{"formula": "indium zinc oxide (amorphous, 1 In per 3 Zn)", "case": "O atom (neighbours Zn at 1.94 Å (which has 4 O), Zn at 1.97 Å (4 O), Zn at 2.00 Å (4 O), In at 2.21 Å (4 O); 2.72 Å from the defect) at an O vacancy (charge +1; the missing O was bonded to 2 In and 2 Zn; nearest metals In at 1.8 Å, Zn at 2.3 Å, In at 2.6 Å, Zn at 3.2 Å and Zn at 3.3 Å)", "xc": "HSE06 on r²SCAN geometries", "remark": "not checked against measurements; a learned potential made the glass; it may ionize in a larger cell; this form is never the stable one in HSE06", "isotropic ¹⁷O hyperfine coupling [MHz]": -62.7, "principal ¹⁷O hyperfine value (smallest in size) [MHz]": -51.3, "principal ¹⁷O hyperfine value (middle in size) [MHz]": -51.5, "principal ¹⁷O hyperfine value (largest in size) [MHz]": -85.2}
{"formula": "gas-phase reaction Al(EtCp)Cl2 → Al(EtCp)Cl + Cl", "xc": "ωB97M-V//PBE0-D3(BJ)", "remark": "not checked against measurements", "reaction enthalpy at 298 K [kJ/mol]": 482.4}